Relaxed structures from a DFT study of these cases:
- an O vacancy with 2 N in place of 2 O beside it near the interface of SiO2 on the polar faces of GaN
- an O vacancy near the interface of SiO2 on the polar faces of GaN

They can include metastable forms and reference structures, such as a clean host or a free molecule. Learned potentials proposed many of the starting structures, and made any amorphous part.

A periodic cell (Ga79H6N77O70Si33, charge +4), relaxed in HSE06:
265
Lattice="11.4786 0 0 -0.4415 11.4701 0 0.483 -0.349 25.1699" pbc="T T T"
N 2.293 8.888 0.435
N 8.454 7.246 0.519
N 4.596 11.153 0.603
N 9.381 4.223 0.709
N 6.246 4.919 0.744
N 3.221 5.772 0.711
N 0.115 6.517 0.728
N 5.408 8.054 0.683
N 10.708 9.608 0.835
N 1.887 0.496 0.853
N 10.313 1.227 0.919
N 7.199 1.965 0.902
N 1.008 3.507 0.86
N 7.723 10.388 0.852
N 4.11 2.763 0.965
Ga 1.881 7.101 1.247
Ga 10.254 7.779 1.239
Ga 4.069 9.389 1.195
Ga 3.72 0.924 1.329
Ga 8.011 5.47 1.251
Ga 7.191 8.588 1.318
Ga 1.026 10.129 1.315
Ga 6.759 0.154 1.371
Ga 8.977 2.473 1.431
Ga 2.763 4.037 1.424
Ga 11.12 4.777 1.36
Ga 4.995 6.243 1.35
Ga 0.564 1.743 1.496
Ga 5.88 3.225 1.513
Ga 9.454 10.931 1.493
N 1.899 7.095 3.239
N 10.252 7.827 3.243
N 4.089 9.364 3.208
N 6.754 0.17 3.349
N 3.678 0.938 3.326
N 11.147 4.77 3.333
N 8.062 5.54 3.257
N 4.985 6.302 3.301
N 7.188 8.583 3.281
N 1.021 10.118 3.292
N 0.583 1.725 3.431
N 8.956 2.484 3.4
N 5.873 3.235 3.437
N 2.768 4.024 3.37
N 9.418 10.896 3.433
Ga 1.917 0.429 3.941
Ga 9.374 4.286 3.946
Ga 6.314 5.045 3.946
Ga 3.215 5.822 3.915
Ga 0.124 6.576 3.869
Ga 8.509 7.306 3.904
Ga 5.407 8.095 3.887
Ga 2.353 8.858 3.902
Ga 10.741 9.587 3.928
Ga 7.633 10.363 3.944
Ga 4.542 11.124 3.923
Ga 10.29 1.222 4.008
Ga 7.195 1.95 3.992
Ga 4.089 2.725 3.971
Ga 1.004 3.523 3.981
N 1.906 0.443 5.927
N 4.094 2.742 5.941
N 1.006 3.514 5.941
N 9.376 4.289 5.93
N 6.305 5.053 5.91
N 3.226 5.821 5.876
N 0.133 6.585 5.863
N 8.515 7.325 5.889
N 5.419 8.1 5.879
N 2.357 8.871 5.886
N 10.745 9.614 5.916
N 7.637 10.377 5.93
N 4.546 11.138 5.908
N 10.293 1.22 5.998
N 7.191 1.973 5.958
Ga 6.746 0.184 6.513
Ga 3.674 0.948 6.518
Ga 0.605 1.726 6.531
Ga 8.948 2.504 6.527
Ga 5.866 3.274 6.518
Ga 2.778 4.051 6.501
Ga 11.158 4.805 6.477
Ga 8.048 5.561 6.538
Ga 4.981 6.318 6.521
Ga 1.906 7.085 6.481
Ga 10.277 7.834 6.497
Ga 7.181 8.586 6.5
Ga 4.115 9.365 6.534
Ga 1.035 10.131 6.508
Ga 9.41 10.879 6.5
N 11.157 4.81 8.441
N 1.92 7.092 8.441
N 6.752 0.202 8.497
N 3.682 0.958 8.505
N 8.948 2.502 8.543
N 5.866 3.284 8.498
N 2.765 4.072 8.454
N 8.033 5.564 8.53
N 4.99 6.309 8.502
N 10.268 7.859 8.504
N 7.182 8.591 8.482
N 4.129 9.378 8.547
N 1.043 10.149 8.509
N 9.418 10.89 8.532
N 0.615 1.724 8.582
Ga 10.293 1.224 8.982
Ga 4.072 2.79 9.034
Ga 9.403 4.329 9.05
Ga 0.167 6.585 9.02
Ga 7.609 10.37 9.05
Ga 1.964 0.429 9.139
Ga 7.144 1.99 9.079
Ga 1.021 3.583 9.06
Ga 3.228 5.831 9.147
Ga 8.492 7.336 9.114
Ga 5.443 8.057 9.13
Ga 2.342 8.841 9.099
Ga 10.779 9.626 9.064
Ga 4.566 11.181 9.118
Ga 6.27 5.044 9.202
N 4.028 2.82 10.936
N 0.164 6.617 10.95
N 9.403 4.304 11.015
N 7.644 10.379 11.004
N 7.158 2 11.107
N 0.967 3.579 11.052
N 3.22 5.844 11.087
N 8.506 7.338 11.146
N 5.447 8.067 11.142
N 2.36 8.865 11.065
N 10.296 1.229 11.162
N 10.803 9.655 11.174
N 4.59 11.194 11.186
N 1.981 0.473 11.267
Ga 0.627 1.777 11.343
Ga 8.931 2.539 11.342
N 6.244 5.023 11.253
Ga 10.309 7.827 11.413
Ga 4.127 9.371 11.406
Ga 9.396 10.883 11.364
Ga 11.153 4.884 11.633
Ga 3.796 1.115 11.735
Ga 5.742 3.199 11.701
Ga 2.756 4.082 11.745
Ga 8.045 5.518 11.739
Ga 6.832 0.206 11.766
Ga 1.894 7.072 11.802
Ga 7.188 8.63 11.762
Ga 4.907 6.326 11.942
Ga 1.133 10.109 11.864
O 4.901 2.028 13.201
H 2.668 3.944 13.269
H 1.706 7.047 13.317
O 11.006 5.424 13.368
O 7.409 0.156 13.486
O 8.341 5.246 13.499
O 7.105 8.935 13.547
O 1.403 9.841 13.645
O 4.786 6.461 13.773
Si 9.713 5.374 14.287
Si 7.113 10.303 14.392
Si 4.895 2.42 14.801
O 6.053 3.564 14.928
Si 9.973 9.426 14.926
Si 2.325 9.516 14.922
O 3.146 8.134 14.967
O 3.435 10.698 14.981
Si 3.961 6.737 15.13
O 8.65 10.366 15.052
N 11.382 0.671 15.184
O 3.417 2.946 15.246
O 9.873 4.024 15.237
O 2.841 5.552 15.33
O 9.681 6.643 15.342
N 11.071 1.604 15.643
O 5.998 10.297 15.559
O 5.316 1.208 15.76
O 0.926 3.756 15.875
Si 2.555 4.115 15.963
O 7.403 5.656 16.015
Si 4.651 11.093 15.985
O 1.351 9.575 16.222
Si 10.913 3.527 16.302
Si 6.741 4.181 16.258
Si 8.543 6.687 16.51
O 4.827 6.785 16.541
O 10.35 9.641 16.708
O 8.169 8.264 16.759
O 7.827 3.155 16.884
O 5.573 4.413 17.34
O 2.767 4.086 17.523
Si 0.445 9.49 17.524
O 4.221 10.753 17.491
Si 8.85 9.486 17.581
O 10.296 3.243 17.726
O 7.947 10.794 17.74
Si 5.264 5.925 17.875
O 9.143 6.182 17.915
Si 8.695 3.072 18.25
O 0.501 8.079 18.268
O 0.647 10.779 18.46
O 6.635 6.377 18.667
O 8.578 1.635 18.922
Si 2.783 4.837 18.946
O 4.07 5.828 18.948
Si 4.804 -0.222 19.039
O 9.501 9.188 19.005
Si 7.914 0.171 19.088
O 1.446 5.732 19.116
O 6.341 0.234 19.199
O 3.919 1.115 19.24
Si 8.11 5.85 19.152
O 8.243 4.23 19.275
Si 0.98 7.205 19.589
Si 1.095 -0.16 20.043
O 2.867 3.615 19.959
O 3.948 9.998 19.985
O 1.604 1.354 20.235
O 2.253 7.96 20.2
Si 3.089 2.055 20.287
Si 9.435 10.054 20.416
O 8.053 10.871 20.378
O 8.599 6.596 20.47
O 10.598 11.156 20.501
O 11.221 7.023 20.62
Si 2.808 9.306 20.919
O 1.564 10.345 20.929
Si 9.793 7.289 21.33
O 9.562 8.883 21.475
O 3.925 2.146 21.645
O 5.35 0.055 22.329
O 3.192 8.912 22.434
Si 4.826 1.487 22.804
O 9.655 6.73 22.846
O 5.719 8.984 23.393
O 6.029 2.274 23.549
O 4.931 4.521 23.487
O 11.069 4.606 23.548
O 1.1 7.67 23.525
O 9.776 2.254 23.631
O 8.366 4.441 23.646
O 2.335 5.074 23.552
O 1.122 1.209 23.739
O 6.973 6.595 23.656
O 7.794 -0.227 23.816
O 4.268 6.95 23.807
Si 2.273 8.716 23.784
O 8.335 8.661 23.818
Ga 5.611 10.722 23.772
O 9.914 10.679 23.831
Ga 0.77 5.91 23.936
O 1.664 10.231 23.856
O 3.703 1.056 23.956
Ga 6.603 4.032 23.952
Si 8.521 7.074 23.954
Ga 10.857 0.921 24.107
Si 9.794 3.793 24.05
Si 3.782 5.416 24.079
Si 5.732 7.589 24.08
Si 2.315 0.304 24.263
Si 8.452 10.191 24.252
H 7.662 1.584 25.047
H 1.496 3.102 25.007
H 11.133 9.388 24.99
H 4.673 2.437 25.12

A periodic cell (Ga79H6N77O70Si33, charge +3, net moment 1 μB), relaxed in HSE06:
265
Lattice="11.4786 0 0 -0.4415 11.4701 0 0.483 -0.349 25.1699" pbc="T T T"
N 8.462 7.217 0.521
N 2.309 8.854 0.457
N 4.595 11.13 0.637
N 9.388 4.193 0.73
N 3.226 5.739 0.739
N 5.413 8.02 0.71
N 6.253 4.887 0.772
N 0.124 6.488 0.751
N 10.715 9.578 0.848
N 1.896 0.471 0.864
N 10.313 1.195 0.937
N 7.203 1.933 0.933
N 1.011 3.473 0.882
N 7.721 10.361 0.872
N 4.116 2.727 0.997
Ga 4.075 9.359 1.227
Ga 8.018 5.442 1.274
Ga 1.888 7.071 1.28
Ga 10.259 7.748 1.263
Ga 7.199 8.555 1.337
Ga 1.037 10.098 1.326
Ga 6.76 0.122 1.41
Ga 3.719 0.892 1.379
Ga 11.127 4.746 1.387
Ga 5 6.209 1.382
Ga 0.566 1.706 1.519
Ga 8.981 2.442 1.461
Ga 5.884 3.193 1.546
Ga 2.767 4.001 1.454
Ga 9.456 10.897 1.515
N 4.091 9.323 3.238
N 8.065 5.495 3.279
N 4.987 6.259 3.33
N 1.901 7.052 3.271
N 10.254 7.784 3.265
N 7.191 8.541 3.301
N 1.022 10.077 3.305
N 6.755 0.126 3.383
N 3.675 0.894 3.364
N 8.957 2.44 3.425
N 2.767 3.978 3.396
N 11.148 4.725 3.356
N 9.419 10.851 3.45
N 0.582 1.678 3.451
N 5.872 3.191 3.468
Ga 3.216 5.774 3.949
Ga 0.123 6.528 3.904
Ga 8.51 7.262 3.933
Ga 5.41 8.053 3.918
Ga 2.349 8.82 3.934
Ga 1.911 0.38 3.981
Ga 10.29 1.173 4.044
Ga 7.198 1.907 4.029
Ga 4.085 2.682 4.012
Ga 1.002 3.473 4.012
Ga 9.376 4.24 3.982
Ga 6.317 5.001 3.979
Ga 10.743 9.545 3.957
Ga 7.639 10.317 3.982
Ga 4.541 11.081 3.964
N 6.305 4.999 5.94
N 3.225 5.759 5.906
N 0.129 6.522 5.894
N 8.51 7.267 5.909
N 5.418 8.047 5.905
N 2.35 8.828 5.914
N 10.744 9.559 5.937
N 4.541 11.087 5.943
N 1.894 0.383 5.959
N 10.29 1.158 6.022
N 7.19 1.918 5.99
N 4.083 2.686 5.979
N 0.999 3.451 5.963
N 9.374 4.229 5.961
N 7.641 10.321 5.964
Ga 11.157 4.735 6.524
Ga 1.908 7.035 6.5
Ga 10.271 7.782 6.525
Ga 7.184 8.528 6.54
Ga 6.744 0.127 6.552
Ga 3.656 0.889 6.564
Ga 0.595 1.668 6.587
Ga 8.953 2.44 6.575
Ga 5.859 3.218 6.552
Ga 2.759 3.992 6.55
Ga 8.049 5.505 6.579
Ga 4.979 6.264 6.554
Ga 4.11 9.309 6.57
Ga 1.02 10.077 6.572
Ga 9.417 10.82 6.56
N 1.931 7.039 8.442
N 6.745 0.137 8.528
N 3.648 0.888 8.544
N 5.85 3.219 8.522
N 2.73 4.001 8.505
N 11.154 4.716 8.488
N 4.984 6.25 8.528
N 10.261 7.785 8.503
N 7.188 8.523 8.514
N 0.602 1.657 8.601
N 8.952 2.422 8.578
N 8.029 5.496 8.565
N 4.125 9.313 8.575
N 1.017 10.087 8.578
N 9.429 10.812 8.584
Ga 0.169 6.52 8.999
Ga 10.304 1.147 9.084
Ga 7.141 1.93 9.106
Ga 4.053 2.72 9.064
Ga 9.39 4.251 9.094
Ga 2.334 8.782 9.136
Ga 7.614 10.305 9.088
Ga 4.547 11.12 9.144
Ga 1.922 0.38 9.236
Ga 0.997 3.474 9.167
Ga 6.258 4.98 9.231
Ga 3.217 5.766 9.167
Ga 8.508 7.27 9.175
Ga 5.448 7.998 9.167
Ga 10.763 9.513 9.171
N 0.221 6.534 10.876
N 3.999 2.744 10.956
N 7.637 10.311 11.035
N 7.142 1.944 11.115
N 9.379 4.221 11.072
N 3.223 5.769 11.1
N 2.361 8.803 11.102
N 10.277 1.127 11.198
N 0.923 3.458 11.203
N 8.506 7.253 11.174
N 5.458 8.014 11.181
N 4.563 11.133 11.194
N 1.943 0.401 11.342
N 6.209 4.952 11.268
N 10.771 9.484 11.303
Ga 8.921 2.447 11.401
Ga 4.125 9.309 11.44
Ga 9.398 10.766 11.451
Ga 11.137 4.854 11.603
Ga 6.808 0.144 11.741
Ga 0.565 1.659 11.729
Ga 5.715 3.129 11.725
Ga 10.335 7.575 11.665
Ga 3.767 1.044 11.769
Ga 2.75 4.013 11.785
Ga 8.002 5.45 11.769
Ga 1.896 6.997 11.792
Ga 7.212 8.561 11.811
Ga 1.104 10.022 11.922
Ga 4.894 6.271 11.963
O 10.631 5.983 13.068
O 4.897 1.998 13.203
H 2.76 3.925 13.313
H 1.677 6.949 13.308
O 7.283 0.145 13.476
O 8.174 5.26 13.556
O 7.256 8.949 13.59
O 1.36 9.754 13.699
O 4.735 6.537 13.775
Si 9.614 5.44 14.219
N 11.405 0.754 14.304
Si 7.131 10.331 14.392
Si 4.929 2.423 14.795
O 6.025 3.636 14.841
O 10.084 3.974 14.753
O 3.51 10.653 14.921
Si 2.327 9.532 14.954
O 8.657 10.631 15
Si 3.908 6.726 15.148
O 3.036 8.098 15.071
O 3.479 2.903 15.309
O 2.852 5.492 15.318
Si 10.48 -0.209 15.409
N 10.855 1.43 15.439
O 9.711 6.583 15.365
O 0.972 3.587 15.603
O 6.039 10.264 15.581
O 5.407 1.199 15.718
Si 10.937 3.149 15.854
Si 2.5 4.042 15.916
O 7.373 5.789 16.041
Si 4.692 11.094 15.956
Si 6.726 4.285 16.155
O 1.42 9.802 16.278
O 4.805 6.808 16.534
Si 8.572 6.799 16.479
O 8.303 8.413 16.632
O 7.839 3.24 16.67
O 10.405 10.206 16.707
O 10.298 3.246 17.341
O 5.562 4.429 17.266
O 2.574 4.09 17.501
Si 8.886 9.635 17.482
O 4.22 10.817 17.468
Si 0.511 9.718 17.562
O 7.893 10.871 17.652
Si 5.239 5.92 17.847
O 9.114 6.393 17.93
Si 8.781 3.133 17.987
O 0.449 8.248 18.198
O 0.759 10.915 18.582
O 8.592 1.72 18.723
O 6.587 6.355 18.683
Si 2.69 4.878 18.893
O 4.013 5.82 18.88
O 9.56 9.349 18.898
Si 4.793 -0.143 19.014
Si 7.903 0.291 18.986
O 8.34 4.263 19.059
O 1.403 5.851 19.086
Si 8.1 5.871 19.093
O 6.33 0.34 19.163
O 3.877 1.173 19.24
Si 0.922 7.331 19.515
O 2.831 3.689 19.955
O 3.956 10.073 19.974
O 2.187 8.106 20.125
Si 1.131 -0.07 20.168
Si 3.092 2.139 20.306
O 8.084 11.014 20.273
O 1.604 1.45 20.372
Si 9.421 10.13 20.357
O 8.56 6.529 20.474
O 11.159 7.164 20.547
O 10.635 11.155 20.591
Si 2.821 9.373 20.919
O 1.631 10.463 21.052
Si 9.722 7.325 21.279
O 9.378 8.908 21.37
O 3.997 2.213 21.629
O 5.325 0.052 22.367
O 3.21 8.864 22.402
Si 4.831 1.506 22.812
O 9.647 6.772 22.809
O 5.692 8.975 23.444
O 4.941 4.507 23.517
O 1.13 7.649 23.538
O 9.79 2.245 23.644
O 6.049 2.261 23.57
O 11.057 4.62 23.565
O 2.339 5.04 23.583
O 1.113 1.157 23.75
O 8.376 4.444 23.673
O 6.967 6.58 23.665
O 7.787 -0.245 23.835
O 4.26 6.93 23.835
O 8.318 8.641 23.837
Si 2.321 8.682 23.781
Ga 5.599 10.72 23.805
O 9.904 10.653 23.846
Si 8.523 7.053 23.95
O 1.744 10.207 23.87
O 3.681 1.106 23.95
Ga 6.613 4.016 23.981
Ga 0.783 5.897 23.96
Ga 10.849 0.894 24.129
Si 9.801 3.782 24.073
Si 3.785 5.391 24.11
Si 5.729 7.569 24.108
Si 2.332 0.289 24.273
Si 8.442 10.169 24.271
H 1.504 3.071 25.03
H 11.135 9.351 25.004
H 7.661 1.55 25.078
H 4.671 2.391 25.152

A periodic cell (Ga79H6N77O70Si33, charge +2), relaxed in HSE06:
265
Lattice="11.4786 0 0 -0.4415 11.4701 0 0.483 -0.349 25.1699" pbc="T T T"
N 8.484 7.296 0.528
N 2.326 8.918 0.472
N 4.621 11.201 0.648
N 9.409 4.263 0.747
N 5.438 8.093 0.732
N 6.272 4.956 0.775
N 3.246 5.807 0.766
N 0.141 6.552 0.779
N 1.926 0.534 0.882
N 7.231 2.002 0.935
N 1.04 3.543 0.901
N 10.744 9.65 0.865
N 7.747 10.426 0.869
N 10.342 1.266 0.951
N 4.146 2.797 1.007
Ga 4.099 9.431 1.242
Ga 8.039 5.517 1.28
Ga 1.907 7.14 1.301
Ga 10.283 7.821 1.282
Ga 6.789 0.191 1.416
Ga 3.752 0.961 1.396
Ga 11.15 4.812 1.41
Ga 5.026 6.279 1.398
Ga 7.225 8.626 1.357
Ga 1.065 10.165 1.353
Ga 0.596 1.775 1.533
Ga 9.009 2.512 1.475
Ga 2.796 4.069 1.477
Ga 9.48 10.967 1.524
Ga 5.915 3.265 1.556
N 8.102 5.583 3.291
N 5.026 6.342 3.346
N 1.936 7.135 3.288
N 10.288 7.868 3.282
N 7.23 8.624 3.316
N 4.129 9.405 3.256
N 1.06 10.158 3.325
N 6.795 0.207 3.387
N 3.718 0.973 3.381
N 8.994 2.523 3.435
N 2.808 4.059 3.417
N 11.186 4.807 3.376
N 0.624 1.759 3.463
N 5.915 3.271 3.477
N 9.455 10.934 3.457
Ga 0.158 6.616 3.924
Ga 5.452 8.137 3.942
Ga 1.953 0.464 4.002
Ga 7.239 1.984 4.048
Ga 4.132 2.762 4.03
Ga 1.041 3.554 4.032
Ga 9.412 4.324 3.998
Ga 6.357 5.082 3.995
Ga 3.255 5.86 3.967
Ga 8.548 7.35 3.961
Ga 2.39 8.902 3.958
Ga 10.779 9.631 3.977
Ga 7.677 10.402 4.001
Ga 4.588 11.162 3.988
Ga 10.33 1.257 4.056
N 3.276 5.86 5.92
N 0.174 6.627 5.909
N 8.559 7.372 5.94
N 5.475 8.143 5.928
N 2.401 8.919 5.932
N 10.792 9.658 5.948
N 1.95 0.477 5.975
N 10.341 1.258 6.023
N 7.243 2.003 6.005
N 4.144 2.776 5.991
N 1.05 3.547 5.98
N 9.422 4.325 5.971
N 6.355 5.088 5.952
N 7.691 10.418 5.97
N 4.604 11.177 5.966
Ga 11.205 4.841 6.534
Ga 1.953 7.129 6.528
Ga 6.81 0.215 6.6
Ga 3.717 0.978 6.583
Ga 0.643 1.758 6.606
Ga 9.005 2.534 6.596
Ga 5.923 3.306 6.577
Ga 2.821 4.085 6.552
Ga 8.099 5.603 6.595
Ga 5.036 6.36 6.573
Ga 10.324 7.89 6.565
Ga 7.236 8.643 6.587
Ga 4.162 9.402 6.598
Ga 1.068 10.169 6.591
Ga 9.462 10.923 6.581
N 5.931 3.314 8.546
N 2.815 4.103 8.494
N 11.215 4.844 8.488
N 5.055 6.355 8.541
N 1.979 7.137 8.472
N 10.325 7.921 8.55
N 6.835 0.23 8.578
N 3.733 0.982 8.557
N 0.665 1.756 8.615
N 9.01 2.533 8.583
N 8.089 5.607 8.571
N 7.25 8.664 8.567
N 4.181 9.409 8.594
N 1.075 10.185 8.581
N 9.483 10.94 8.556
Ga 10.348 1.246 9.13
Ga 4.13 2.82 9.073
Ga 1.072 3.598 9.129
Ga 9.455 4.358 9.102
Ga 0.219 6.635 9.053
Ga 2.003 0.465 9.223
Ga 7.219 2.024 9.16
Ga 3.285 5.87 9.175
Ga 8.558 7.382 9.174
Ga 5.511 8.103 9.201
Ga 2.385 8.885 9.167
Ga 10.798 9.697 9.224
Ga 7.736 10.437 9.223
Ga 4.635 11.21 9.178
Ga 6.326 5.082 9.256
N 4.092 2.839 10.959
N 0.239 6.664 10.959
N 1.035 3.601 11.117
N 9.454 4.355 11.054
N 3.289 5.876 11.093
N 2.415 8.904 11.125
N 10.357 1.299 11.16
N 7.234 2.033 11.197
N 8.573 7.377 11.177
N 5.525 8.108 11.215
N 7.814 10.467 11.169
N 4.662 11.212 11.208
N 2.026 0.488 11.337
N 6.292 5.053 11.288
N 10.822 9.699 11.272
Ga 9.011 2.593 11.445
Ga 0.67 1.802 11.51
Ga 10.38 7.857 11.486
Ga 4.183 9.401 11.461
Ga 5.797 3.22 11.739
Ga 11.221 4.934 11.652
Ga 6.902 0.222 11.849
Ga 3.841 1.12 11.758
Ga 2.832 4.117 11.767
Ga 8.096 5.572 11.78
Ga 1.959 7.096 11.833
Ga 7.293 8.696 11.818
Ga 4.953 6.351 11.993
Ga 1.135 10.118 11.974
Ga 9.544 11.033 11.977
O 4.905 1.911 13.178
H 2.844 3.98 13.286
O 10.986 5.599 13.316
H 1.816 6.922 13.338
O 8.327 5.357 13.539
O 7.331 0.083 13.616
O 7.259 8.896 13.622
O 1.337 9.526 13.681
N 10.889 -0.084 13.75
O 4.7 6.419 13.811
Si 9.754 5.21 14.256
Si 7.005 10.212 14.49
O 9.895 3.628 14.651
Si 4.87 2.307 14.769
O 5.993 3.497 14.792
Si 2.243 9.358 14.989
O 3.321 10.581 14.953
N 10.647 1.054 15.067
O 3.405 2.781 15.229
Si 3.851 6.552 15.183
O 3.046 7.972 15.171
O 2.741 5.343 15.301
Si 9.901 10.933 15.284
O 0.86 3.287 15.409
O 9.824 6.235 15.517
O 5.788 10.072 15.525
O 8.384 10.363 15.463
Si 10.834 2.702 15.591
O 5.306 1.077 15.707
Si 2.34 3.859 15.814
Si 4.525 10.987 15.963
Si 6.718 4.024 16.148
O 7.411 5.496 16.086
O 1.317 9.583 16.297
Si 8.601 6.524 16.519
O 7.769 2.896 16.593
O 4.772 6.518 16.561
O 8.213 8.102 16.567
O 10.332 9.975 16.614
O 10.267 2.73 17.133
O 5.532 4.123 17.244
Si 8.633 9.493 17.264
O 2.365 3.877 17.408
Si 0.336 9.558 17.538
O 4.103 10.719 17.486
O 7.449 10.489 17.722
Si 8.778 2.749 17.851
Si 5.197 5.596 17.857
O 9.076 6.208 18.016
O 0.346 8.116 18.248
O 0.597 10.781 18.54
O 8.531 1.362 18.623
O 6.544 5.958 18.743
O 9.406 9.286 18.693
Si 2.535 4.654 18.805
O 3.933 5.481 18.843
O 8.42 3.927 18.915
Si 4.641 -0.258 19.035
Si 7.697 0.03 18.993
O 1.312 5.699 18.987
Si 8.091 5.514 19.097
O 3.68 1.023 19.244
O 6.149 0.277 19.258
Si 0.853 7.157 19.497
O 2.554 3.48 19.893
O 3.813 9.944 19.974
O 2.149 7.862 20.147
Si 0.514 11.181 20.144
Si 9.249 9.9 20.207
Si 2.901 1.97 20.32
O 7.903 10.776 20.279
O 1.452 1.21 20.464
O 8.561 6.072 20.533
O 11.114 6.948 20.557
O 10.46 10.908 20.552
Si 2.699 9.194 20.896
O 1.431 10.187 20.997
O 9.173 8.612 21.14
Si 9.644 7.071 21.222
O 3.873 2.151 21.596
O 5.292 0.073 22.372
O 3.156 8.797 22.395
Si 4.799 1.541 22.774
O 9.623 6.74 22.82
O 6.041 2.319 23.472
O 4.932 4.548 23.547
O 5.701 9.04 23.468
O 11.076 4.664 23.587
O 2.345 5.136 23.608
O 1.07 7.74 23.618
O 9.813 2.295 23.666
O 8.374 4.455 23.687
O 6.987 6.651 23.691
O 7.806 -0.181 23.838
O 1.145 1.224 23.777
Si 2.306 8.733 23.799
O 8.373 8.716 23.8
Ga 5.616 10.789 23.806
O 4.291 6.984 23.866
O 1.812 10.286 23.856
O 9.935 10.718 23.859
O 3.707 1.187 23.981
Ga 6.612 4.048 23.969
Ga 0.775 5.966 23.985
Si 8.541 7.13 23.955
Ga 10.881 0.955 24.141
Si 9.812 3.833 24.09
Si 3.795 5.457 24.139
Si 5.749 7.636 24.132
Si 2.366 0.358 24.294
Si 8.468 10.237 24.267
H 1.532 3.145 25.049
H 11.167 9.414 25.019
H 7.704 1.616 25.08
H 4.678 2.454 25.16
